formula, space group, functional, result
Sn₄ZnRu, I4/mcm, DFT (r2SCAN), nearest neighbours (Ru–Zn) 2.73 Å; nearest neighbours (Ru–Sn) 2.84 Å
InNaAs₂O₇, C2/c, DFT (r2SCAN), mean Bader charge (Na) 0.90 e; mean Bader charge (In) 2.10 e; mean Bader charge (As) 2.84 e; mean Bader charge (O) -1.24 e
ungemachite (K₃Na₈Fe(NO₃)₂(SO₄)₆·6H₂O), -, r²SCAN+U+rVV10, field gradient Vzz (N) -0.015 ×10²¹ V/m²; field gradient's asymmetry (N) 0.00; quadrupole coupling size (N) 0.0073 MHz; highest NQR line (N) 0.0054 MHz; field gradient Vzz (S) 3.17 ×10²¹ V/m²; field gradient's asymmetry (S) 0.12
Pt4Cu3Al, I4/mmm, DFT (r2SCAN), bulk modulus 214 GPa
RbC₂N₇O₆, P1̄, r²SCAN shifted to the HSE06 gap, refractive index at long wavelengths 1.69; electronic permittivity 2.87; refractive index at 589 nm 1.73; birefringence at long wavelengths 0.135; birefringence at 589 nm 0.149; Abbe number 27
ZnCo₃Mg₂, R3̄m, DFT (r2SCAN), site moments (Mg) -0.09 μB; site moments (Co) 1.65 μB; site moments (Zn) -0.05 μB
AgRh₂Sc₄, R3̄m, DFT (r2SCAN), states at the Fermi level 0.59 per eV per atom
WTiSr₂O₆, P1̄, hybrid DFT (HSE06), calculated band gap 0.00 eV
Al₂Ba₃Si₂, Immm, DFT (r2SCAN), resistivity times mean free path along worst axis 441 ×10⁻¹⁶ Ω m²
PtLa₆Se₂S₃, C2/m, r²SCAN+rVV10, energy of formation -2.17 eV per atom
Pd₃CeAs₂, C2/m, DFT (r2SCAN), log moment slope with log volume 0.64; hydrostatic bulk modulus 123 GPa
YLa₂Se₃, Fddd, r²SCAN+rVV10, plasma frequency 4.46 eV; rms Fermi velocity 5.82 ×10⁵ m/s; resistivity times mean free path 15.7 ×10⁻¹⁶ Ω m²; lowest plasma frequency 4.43 eV; highest plasma frequency 4.50 eV; resistivity times mean free path along best axis 15.1 ×10⁻¹⁶ Ω m²